Formula	Space group	System	Method	Vacuum work function [eV]
Ti4V3	R-3m	(02-27) surface	DFT (PBEsol)	3.50